Calculated properties

1. Sn2CdSeTe2 (P21/m): DFT-PBE density 6.345 g/cm³, mean distance to the nearest neighbour 3.036 Å, lattice constant a 7.595 Å, lattice constant b 4.398 Å, lattice constant c 10.72 Å, β of the conventional cell 90.07 °
2. NbMo$_2$CrN$_4$ (#187): DFT-PBEsol density 8.546 g/cm³, mean distance to the nearest neighbour 2.121 Å, lattice constant a 2.819 Å, lattice constant c 11.09 Å, mean distance from the Nb site to its 6 nearest neighbours 2.172 Å
3. rock-salt tin selenide: rev-vdW-DF2 density 6.012 g/cm³, mean distance to the nearest neighbour 3.011 Å, lattice constant a 6.022 Å, shortest distance from Sn to another atom 3.011 Å; vs measured: a = 6.02 Å (cF8); SnSe (Pnma): density = 6.179 g/cm³ (273 K)
4. GeBi$_2$Sb$_2$S$_7$ (#164): rev-vdW-DF2 density 5.465 g/cm³, mean distance to the nearest neighbour 2.736 Å, lattice constant a 3.948 Å, lattice constant c 21.58 Å, mean distance from the S site to its first shell of neighbours 2.806 Å
5. As$_2$Te$_2$O (#160): PBE+D3(BJ) density 6.597 g/cm³, mean distance to the nearest neighbour 2.610 Å, lattice constant a 3.793 Å, lattice constant c 25.52 Å, mean distance from the O site to its 3 nearest neighbours 2.471 Å
6. SnSSe (#160): PBE+D3(BJ) density 5.631 g/cm³, mean distance to the nearest neighbour 2.712 Å, lattice constant a 3.730 Å, lattice constant c 16.87 Å, mean distance from the Sn site to its 6 nearest neighbours 2.728 Å
7. InBNSb (#8): DFT-PBE density 5.395 g/cm³, mean distance to the nearest neighbour 1.787 Å, lattice constant a 4.435 Å, lattice constant b 6.321 Å, lattice constant c 6.071 Å, β of the conventional cell 109.0 °
8. FeRu (#221), (001) in-plane biaxial strain of -1%: DFT-PBEsol density 10.44 g/cm³, mean distance to the nearest neighbour 2.531 Å, shortest distance from Ru to its first shell of neighbours 2.531 Å, longest distance from Ru to its first shell of neighbours 2.531 Å, strain normal to the (001) plane 2.116 %
9. Y$_2$CdS$_4$ (#122): DFT-PBE density 4.021 g/cm³, mean distance to the nearest neighbour 2.631 Å, lattice constant a 9.212 Å, lattice constant c 8.146 Å, mean distance from the Y site to its 6 nearest neighbours 2.762 Å; vs measured: Y2CdS4 (spinel, Fd-3m): density = 3.94 g/cm³ (calculated from X-ray cell)
10. spinel zinc indate (#227): DFT-PBEsol density 6.688 g/cm³, mean distance to the nearest neighbour 2.068 Å, lattice constant a 8.934 Å, mean distance from the In site to its 6 nearest neighbours 2.184 Å
11. PbSi$_4$C$_5$ (#160): DFT-PBE density 5.272 g/cm³, mean distance to the nearest neighbour 1.915 Å, lattice constant a 3.218 Å, lattice constant c 40.00 Å, mean distance from the Pb site to its 4 nearest neighbours 2.185 Å
12. MgLi$_2$P (#62): DFT-PBEsol density 1.736 g/cm³, mean distance to the nearest neighbour 2.552 Å, lattice constant a 6.949 Å, lattice constant b 7.697 Å, lattice constant c 4.948 Å, mean distance from the Li site to its 11 nearest neighbours 2.850 Å
13. CaZn2BiSb (Pmmm): DFT-PBEsol density 5.923 g/cm³, mean distance to the nearest neighbour 2.704 Å, lattice constant a 4.332 Å, lattice constant b 5.439 Å, lattice constant c 5.969 Å, mean distance from the Bi site to its 4 nearest neighbours 2.665 Å
14. ZrSiN$_2$O (#9): DFT-PBEsol density 3.541 g/cm³, mean distance to the nearest neighbour 1.730 Å, lattice constant a 10.12 Å, lattice constant b 5.668 Å, lattice constant c 5.345 Å, β of the conventional cell 91.33 °
15. MnPtCuNi$_5$ (#47): DFT-PBEsol density 11.07 g/cm³, mean distance to the nearest neighbour 2.483 Å, lattice constant a 3.544 Å, lattice constant b 5.051 Å, lattice constant c 5.085 Å, mean distance from the Cu site to its 12 nearest neighbours 2.538 Å
16. KScHf2O6 (P4/mmm): DFT-PBE density 6.543 g/cm³, mean distance to the nearest neighbour 2.193 Å, lattice constant a 4.072 Å, lattice constant c 8.222 Å, mean distance from the Sc site to its 12 nearest neighbours 2.718 Å